Q: What does r2SCAN+D3(BJ) give for C14H12N2S4 (P-1, #2) (at 2 gigapascals)?
A: The lattice parameter a is 4.068 Å, the unit-cell parameter b is 8.628 Å, the unit-cell parameter c is 9.431 Å, the volumetric mass density is 1.757 g/cm³, the average nearest-neighbor distance is 1.196 Å and the mean radius of the first coordination shell around the sulfur site is 1.690 Å.